DFT results

Q: What does GGA-PBEsol give for LaNiZn2 [Cmmm, No. 65] (+3.6% [010] uniaxial strain, lateral dimensions fixed)?
A: The density of states N(E) averaged over approximately EF ± 0.2 eV is 0.650 states/eV per atom and the applied uniaxial stress (σ > 0 for tension) is 4.287 GPa.

Task: estimate the r²SCAN result for Sb2S2Te [I4/mmm] (at 3 GPa) (remark: doubtful).
Answer: density of states N(E) averaged over approximately EF ± 0.2 eV 0.101 states/eV per atom